DFT results

crystal	symmetry	case	method	remark	result
the reactant complex of the gas-phase reaction Al(CH3)3 + SiF(OSiH3)3 → Al(CH3)2F + Si(CH3)(OSiH3)3	-	singlet; second reactant: a molecular model of a fluoride; surface modeled: silica	ωB97X-D3(BJ)	-	ΔS with respect to the free reactants at 298 K and 1 bar -190.7 J/(mol K); length of the additional Al-O bond between the two reactants 2.06 Å; MBO of the extra Al–O bond between the two reactants 0.33; net charge of the first reactant fragment from Hirshfeld population analysis -0.22 e
Ti(HF)NF2* fragmentation step giving TiNF2* + HF* on a TiN(100) slab with an N/Ti mixed termination	-	-	r2SCAN+rVV10//rev-vdW-DF2	the same calculation in rev-vdW-DF2 missed its lab check; a bond is so stretched that an adsorbate may be little more than its pieces; freeing the products takes more than this barrier; a reactant or product has no intact minimum	activation energy from the adsorbed reactant 0.26 eV
bare (0001) face of ruthenium	-	reaction HfCp2Cl2 → Hf(C5H5)2Cl* + Cl* (HfCp2Cl2 = dichlorobis(cyclopentadienyl)hafnium) at a full inhibitor layer of butanethiol (bound by BuSH → C4H9S* + ½ H2; 5.7 per nm²), less one molecule per cell,, 1.57 nm² surface unit cell	r2SCAN+rVV10	not checked against measurements; a product has no bond to the surface, and might desorb	reaction energy before product desorption, relative to the separated reactants 0.40 eV
Si	-	Cd in an interstitial position (Cd_i), defect charge +1, electron spin 1/2, local symmetry close to Td	HSE06	this charge is never the stable one; probably depends on the cell's size	N↑ − N↓ summed over all Cd atoms 0.15 electrons; N↑ − N↓ summed over all Si atoms 0.85 electrons
bare Cu(111)	-	reaction Ru(tmm)(CO)3 → Ru(tmm)(CO)2* + CO* (Ru(tmm)(CO)3 = tricarbonyl(trimethylenemethane)ruthenium) at a full inhibitor layer of hexafluoroacetylacetone (enol) (bound by Hhfac → C5HO2F6* + ½ H2; 2.7 per nm²), 1.48 nm² cell	optB88-vdW//r2SCAN+rVV10	not checked against measurements; a product has no bond to the surface, and might desorb; the inhibitors move aside, over an unknown barrier	reaction energy before product desorption, relative to the separated reactants 0.76 eV
gas-phase dissociation Si(OH)2(OEt)⁺ → Si(OH)2 + OEt⁺ (rearranged)	-	-	ωB97M-V//ωB97X-D3(BJ)	not checked against measurements	dissociation energy (T = 0 K) 2.64 eV
ferroelectric LiNbO3	R3c	W on Nb's site	DD-RSH-CAM	-	q_max (stable charge states) 1 e
surface reaction SiH4_ads → SiH3_ads + H_ads on Ir(111) with 7.8 × 10¹⁴ cm⁻² of preadsorbed Si	-	1.03 nm² surface supercell	RPBE//rev-vdW-DF2	-	Ea of the reverse step, with the products adsorbed apart as the reference 1.36 eV; saddle-point energy with respect to the gaseous reactant 0.53 eV
H3PO4-mediated Si–O bond hydrolysis in Si(OH)3–OSiH3 (SiO2 cluster model) in water	-	3 additional explicit water molecules, 1 M etchant, associative mechanism	ωB97M-V/SMD//B3LYP-D4	this method missed its lab check; the change with temperature is unreliable	ΔG‡ at 80 °C (maximum rise in G from the reactants or any prior minimum) 97.2 kJ mol⁻¹; decadic logarithm of the Eyring–Polanyi rate per bond in s⁻¹ at 80 °C with etchant at 1 mol dm⁻³ -1.5; ΔG‡ at 160 °C (maximum rise in G from the reactants or any prior minimum) 115.6 kJ mol⁻¹; decadic logarithm of the Eyring–Polanyi rate per bond in s⁻¹ at 160 °C with etchant at 1 mol dm⁻³ -1.0
gas-phase reaction NbCl4(OiPr) → NbCl4 + OiPr	-	-	PBE0-D3(BJ)	-	Nb-O bond distance to the departing ligand in the reactant complex 1.828 Å; summed Wiberg-Mayer bond order to the departing ligand 1.18; relaxed bond force constant k_relaxed for the bond that dissociates 449 N/m; Bader charge of the leaving ligand in the reactant -0.40 e; electronic dissociation energy to unrelaxed fragments 411 kJ mol⁻¹
Al(CH3)2Cl_ads → Al(CH3)2_ads + Cl_ads on aluminum-terminated Al3Ti(110)	-	-	harmonic transition-state theory on rev-vdW-DF2	this method missed its lab check on barriers; an adsorbate has partly split; only an estimate, as no saddle converged	log10 k_fwd (s⁻¹) at 200 °C 13.0; log10 k_fwd (s⁻¹) at 300 °C 12.9; log10 k_fwd (s⁻¹) at 400 °C 12.8
polar orthorhombic Hf0.5Zr0.5O2 with Ce substituting for 6.25% of the cations	-	uniform switching through the tetragonal structure, (111) film, ε_biax = 0%, one quasirandom Hf15Zr15Ce2O64 cell	r2SCAN	not checked against measurements	energy barrier for polarization reversal 51.3 meV per formula unit; energy of the switched state relative to the initial state, with the dopant sites unchanged 3.0 meV per formula unit; Psp (half the switching charge along c) 49.4 μC/cm2
single gas-phase pair of neutral O and I atoms	-	lowest electronic state found, relative to the separated-atom limit	scalar-relativistic MP2	not checked against measurements	energy relative to the separated atoms at R = 1.1 Å 40.97 eV; energy relative to the separated atoms at R = 1.2 Å 22.56 eV; energy relative to the separated atoms at R = 1.3 Å 11.37 eV; energy relative to the separated atoms at R = 1.4 Å 4.713 eV; energy relative to the separated atoms at R = 1.5 Å 0.893 eV; energy relative to the separated atoms at R = 1.6 Å -1.089 eV
glassy In2O3	-	O atom (bonded to 4 In at 2.09 to 2.32 Å) (the higher in coupling of 2 such), defect-free quenched configuration #2	r2SCAN	such values missed their lab check; a learned potential made the glass	NQCC C_Q for ¹⁷O -1.97 MHz; asymmetry parameter of the nuclear quadrupole interaction 0.71
monoclinic HfO2	P21/c	In on Hf's site, net spin 1 μB at charge 0 and 0 μB at charge -1	HISS	the same atoms are lower as another defect; such barriers missed their lab check, and real ones can be far lower	classical barrier to electron trapping by the defect in charge state 0, from configuration-coordinate curves 2.27 eV
amorphous MoO3 with 4.1 OH per nm² (a model of molybdenum's native oxide)	-	inhibitor layer of ethanol (bound by EtOH + OH* → C2H5O* + H2O), 1.46 nm² cell	ωB97M-V//r2SCAN+rVV10	r2SCAN+rVV10 missed its lab check on layers' densities and losses; one patch of a glass that a learned potential made	differential adsorption reaction energy per molecule, 0 → 0.7 molecules/nm² (negative = exothermic) -0.34 eV; differential adsorption reaction energy per molecule, 0.7 → 1.4 molecules/nm² (negative = exothermic) -0.21 eV; differential adsorption reaction energy per molecule, 1.4 → 2 molecules/nm² (negative = exothermic) -0.03 eV; differential adsorption reaction energy per molecule, 2 → 2.7 molecules/nm² (negative = exothermic) -0.01 eV; differential adsorption reaction energy per molecule, 2.7 → 3.4 molecules/nm² (negative = exothermic) 0.14 eV; differential adsorption reaction energy per molecule, 3.4 → 4.1 molecules/nm² (negative = exothermic) 0.43 eV
Si at the Σ9 (114)[1-10] symmetric tilt grain boundary in bcc Mo	-	most stable interstitial site, one solute atom per 0.84 nm²	r2SCAN	this method missed its lab check	segregation energy from substitutional solution in bulk molybdenum (negative when the solute is bound) -0.30 eV
aluminum arsenide AlAs	-	substitutional W impurity at the Al site (W_Al), defect conc. 1E20/cm3, q = +1, 2 unpaired e⁻, excl. free-carrier scattering	r2SCAN + T-matrix and Boltzmann transport	this method missed its lab check on dopants that give free carriers; the defect's scattering is probably a little low; leaves out scattering by the defect's spin or reorientation	phonon thermal conductivity at room temperature with mean free paths limited to 20 nm by boundary scattering 6.90 W/m·K; phonon thermal conductivity at room temperature with mean free paths limited to 100 nm by boundary scattering 13.5 W/m·K; phonon thermal conductivity at room temperature with mean free paths limited to 1000 nm by boundary scattering 21.1 W/m·K
trigonal intermetallic Pt2Al3	#164	vacancy-mediated Al self-diffusion jump, initial site Al 1a, final site Al 2d, hop distance 3.04 Å, jump vector [0.33, 0.67, -0.35] in crystal coordinates	LAK + a wind-force scattering model	the same calculation in r2SCAN missed its lab check; its sign is often wrong in transition metals	wind effective charge–resistivity product K for current along the hop direction (negative if the atom is pushed with the electrons) -52 μΩ·cm
wurtzite AlN with Li on 4.17% of the cation sites and Ta on 4.17% of the cation sites	-	stress-free, one quasi-random Al44Li2Ta2N48 cell, single domain	HSE06	not checked against measurements	stiffness coefficient C11 373 GPa; stiffness coefficient C12 137 GPa; stiffness coefficient C13 111 GPa; stiffness coefficient C33 324 GPa; stiffness coefficient C44 114 GPa
clean silicon (001) 2×1 surface with one arsenic atom just beneath the site	-	reaction SiH4(g) → SiH3* + H* (dissociative adsorption) at the two atoms of one dimer (bare Si and bare Si), surface cell area 2.36 nm²	r2SCAN+rVV10	this method missed its lab check on barriers	activation energy from the adsorbed state 0.34 eV; apparent barrier referenced to separated reactants -0.04 eV; activation energy for the back reaction 2.04 eV; overall activation energy, largest rise from any state to a later one 0.34 eV
fluorine-on-oxygen substitutional defect in amorphous indium-gallium-zinc oxide (In:Ga:Zn molar ratio of 4:1:1)	-	O site with Ga–O = 1.82 Å and In–O = 2.11, 2.17 Å before defect formation	DD-PBE0	a learned potential made the glass; not checked against measurements; one site in one model	transition level ε(+/-) measured down from the CBM -1.18 eV
diffusion of the interstitial N along the (211) twin boundary in θ-CuAl2	-	-	RPBE	not checked against measurements	[01-1] migration barrier 1.45 eV; migration barrier in the plane, perpendicular to [01-1] 1.45 eV; minimum migration barrier over directions, relative to the bulk value -0.04 eV; migration barrier in the easiest direction minus the bulk's, plus the segregation energy -0.29 eV
aqueous cleavage of the Si-P bond of SiH2(OH)-PH2 (a cluster model of phosphorus-doped silicon) by water	-	associative pathway in pure water, 3 extra explicit H2O	ωB97M-V/SMD//B3LYP-D4	this method missed its lab check	Gibbs free energy of association of the separated reactants into the reactant complex at 25 °C 18.7 kJ mol⁻¹; Gibbs free energy of the first transition state (Si-O bond formation and 3 H transfers) relative to the separated reactants at 25 °C 94.2 kJ mol⁻¹; G_rel of the intermediate (adduct, 25 °C, separated reactants as reference) 78.0 kJ mol⁻¹; ΔG(TS2, Si–P cleavage + 3 H transfers) vs. separated reactants at 25 °C 99.1 kJ mol⁻¹; Gibbs energy ΔG of the post-reactive complex relative to the reactants at infinite separation (25 °C) -64.4 kJ mol⁻¹
aqueous conversion of [Ta(CH4N2O)(OH)5] (octahedral, singlet, ligand bound by 1 carbonyl O) to [TaO(CH4N2O)(OH)3] (trigonal bipyramidal, singlet, ligand bound by 1 carbonyl O)	-	balanced by liquid water; ligand, in any protonation state: urea	LC-ωPBE-D3(BJ)/SMD//B3LYP-D4 with no outer waters	not checked against measurements	ΔG° at 25 °C 8.7 kJ mol⁻¹
perovskite SrTiO3 with 1 In and 1 Ta both substituting for Ti per 8 formula units	-	lowest-energy configuration found, zero stress, space group P1, pseudocubic axes with a ≤ b ≤ c	PBEsol	the same calculation in PBEsol on the r2SCAN+rVV10 structure missed its lab check; functionals give different space groups	optical dielectric constant along the a axis 5.64; ε^∞_bb 5.62; high-frequency dielectric constant along c 5.42
gaseous MnCpF⁻	-	septet, anion of: (cyclopentadienyl)fluoromanganese	PBE0-D3(BJ)//ωB97X-D3(BJ)	a ground state's spin is unsure; the ion may have a lower form	spin-state splitting Eel(quintet) − Eel(septet) 0.02 eV
the gas-phase dissociative ionization e⁻ + MoCl2(PMe3) → MoCl(PMe3) + Cl⁺ + 2 e⁻	-	-	B2GP-PLYP-D3(BJ)//ωB97X-D3(BJ)	not checked against measurements	minimum energy thermochemically required for the reaction at 0 K 16.98 eV
the transition state of the gas-phase oxidative addition Rh(acac) + CH3OH → RhH(CH3O)(acac)	-	singlet path; acac: acetylacetonate	ωB97X-D3(BJ)	-	O-H distance (breaking bond) 1.37 Å; MBO of the breaking O–H bond 0.35; distance between the Rh and O atoms of the bond being made 2.04 Å; BO_Mayer(Rh–O) of the forming bond 0.48; distance between the Rh and H atoms of the bond being made 1.57 Å; BO_Mayer(Rh–H) of the forming bond 0.65
gas-phase silylation Ir(acac)(CO)2 + SiH2Cl2 → Ir(SiHCl2)(CO)2 + Hacac	-	Hacac: acetylacetone (enol), acac: acetylacetonate	ωB97M-V//ωB97X-D3(BJ)	not checked against measurements	TS enthalpy at 298 K relative to separated reactants (singlet pathway, step 1 of 2) 46.5 kJ mol⁻¹
clean TiSi2(001) with the C54 structure	-	aniline adsorbed, 1.57 nm² surface unit cell	r2SCAN+rVV10	includes a rearrangement of the surface; the slab has a lower form	d_min(N_molecule–Ti_surface) 2.30 Å; net molecular charge in the adsorbed state (Bader partitioning) -0.03 e
single gas-phase pair of neutral Ca and I atoms	-	lowest electronic state found, classical scattering, repulsive part of the potential, I projectile on a stationary Ca target, lab-frame energy	scalar-relativistic r2SCAN	not checked against measurements	nuclear stopping cross-section εn at an incident energy of 417 eV 774 eV Å²; nuclear stopping cross-section εn at an incident energy of 1250 eV 1360 eV Å²; nuclear stopping cross-section εn at an incident energy of 4166 eV 2230 eV Å²; nuclear stopping cross-section εn at an incident energy of 12499 eV 3320 eV Å²